DFT results

At the HSE06-D3(BJ) on r2SCAN+rVV10 geometries level, one CO molecule on free-standing monolayer h-BN with a 16-atom hole (four rings, fused as in pyrene) whose 10 rim atoms each carry one H (the relaxed defect's two sides differ, and one is called the upper) (remark: r2SCAN+rVV10 missed its lab check on the few such cases measured; partly strain, at r2SCAN+rVV10's lattice constant) shows an Eb for crossing the sheet from the upper-side physisorption well of 0.047 eV.